DFT (PBEsol) gives tantalum dioxyfluoride in P4<sub>2</sub>/mmc (-2.4% biaxial strain parallel to (100), zero out-of-plane strain) a mean NN distance of 1.916 Å, a smallest first-neighbour distance of tantalum of 1.883 Å and a maximum first-shell bond length around tantalum of 1.973 Å. DFT (r2SCAN) predicts that Bi<sub>3</sub>Ca<sub>2</sub>Mg<sub>4</sub>Sb in P3m1 (same cell size and shape as Ca<sub>2</sub>Mg<sub>4</sub>AsBi<sub>3</sub>) has a mean NN distance of 2.934 Å and a mean distance between the antimony site and the 7 closest atoms of 3.014 Å. PBE+D3(BJ) gives In3GaSe4 in Cm (+3.6% uniaxial strain along [010], other dimensions held) a mean NN distance of 2.603 Å, a smallest first-neighbour distance of selenium of 2.491 Å and a maximum first-shell bond length around selenium of 2.690 Å. DFT (r2SCAN) predicts that C<sub>3</sub>Nb<sub>2</sub>Ta in I4/mmm (same cell size and shape as TaNb<sub>2</sub>N<sub>3</sub>) has a mean NN distance of 2.197 Å and a mean distance between the carbon site and the 6 closest atoms of 2.208 Å. DFT (PBE) predicts that α-quartz SiO2 in P3221 (+3% uniaxial strain along [1-100], other dimensions held) has a mean NN distance of 1.626 Å, a smallest first-neighbour distance of silicon of 1.624 Å and a maximum first-shell bond length around silicon of 1.631 Å. DFT (PBE) predicts that Co<sub>3</sub>Fe<sub>4</sub>Pd in P4/mmm (same cell size and shape as Fe<sub>4</sub>Co<sub>3</sub>Ni) has a mean NN distance of 2.425 Å and a mean distance between the palladium site and the 8 closest atoms of 2.542 Å. DFT (PBEsol) predicts that cobalt chromate in Pnma (under +3% shear between [001] and [100]) has a mean NN distance of 1.706 Å, a smallest first-neighbour distance of chromium of 1.639 Å and a maximum first-shell bond length around chromium of 1.729 Å. DFT (PBEsol) predicts that AuPb<sub>4</sub> in Ccce (under +1.8% shear between [100] and [001]) has a mean NN distance of 2.934 Å, a smallest first-neighbour distance of gold of 2.926 Å and a maximum first-shell bond length around gold of 3.009 Å. DFT (PBEsol) gives MoRu in P-6m2 (+2.4% biaxial strain parallel to (0001), zero out-of-plane strain) a mean NN distance of 2.732 Å, a smallest first-neighbour distance of ruthenium of 2.732 Å and a maximum first-shell bond length around ruthenium of 2.805 Å. rev-vdW-DF2 gives MoVS4 in P-6m2 (+2% uniaxial strain along [1-100], other dimensions held) a mean NN distance of 2.383 Å, a smallest first-neighbour distance of vanadium of 2.357 Å and a maximum first-shell bond length around vanadium of 2.370 Å. DFT (PBEsol) gives cubic barium titanate (under +2.25% shear between [110] and [001]) a mean NN distance of 2.152 Å, a smallest first-neighbour distance of oxygen of 1.991 Å and a maximum first-shell bond length around oxygen of 1.991 Å. DFT (PBEsol) gives a 2D slab of ordered InTe<sub>0.5</sub>Se<sub>0.5</sub> (both in-plane lattice constants changed by -3%) a mean NN distance of 2.710 Å, a thickness between the outermost atoms of 5.573 Å, a smallest first-neighbour distance of tellurium of 2.783 Å and a maximum first-shell bond length around tellurium of 2.783 Å. DFT (PBEsol) predicts that GeO<sub>4</sub>Zr in Cmmm (uniaxial [010] strain of +2%, laterally clamped) has a mean NN distance of 1.949 Å, a smallest first-neighbour distance of germanium of 1.896 Å and a maximum first-shell bond length around germanium of 1.975 Å. DFT (LDA) predicts that ordered Ge<sub>0.5</sub>Si<sub>0.5</sub>SSe in C2 (uniaxial [001] strain of +1%, laterally clamped) has a mean NN distance of 2.198 Å, a smallest first-neighbour distance of germanium of 2.242 Å and a maximum first-shell bond length around germanium of 2.357 Å. DFT (PBE) predicts that ordered Mg<sub>0.25</sub>Zn<sub>0.5</sub>Hg<sub>0.25</sub>Se in Pmm2 (+1% biaxial strain parallel to (001), zero out-of-plane strain) has a mean NN distance of 2.552 Å, a smallest first-neighbour distance of magnesium of 2.604 Å and a maximum first-shell bond length around magnesium of 2.604 Å. DFT (r2SCAN) predicts that Ge<sub>3</sub>Si<sub>2</sub>Sn in P3m1 (+1% biaxial strain parallel to (0001), zero out-of-plane strain) has a mean NN distance of 2.443 Å, a smallest first-neighbour distance of silicon of 2.391 Å and a maximum first-shell bond length around silicon of 2.480 Å.